First-principles data

| crystal | symmetry | theory | formation energy per atom [eV atom⁻¹] |
|---|---|---|---|
| Ni<sub>2</sub>ZrSi<sub>2</sub> | I4/mmm | PBEsol | -0.9 |
| CaGaCH | P4/nmm | r2SCAN | 0.0 |
| Sn<sub>3</sub>TeI<sub>2</sub>Br<sub>2</sub> | P-3m1 | r2SCAN+rVV10 | -0.5 |
| LiBi | P4/mmm | r2SCAN | -0.4 |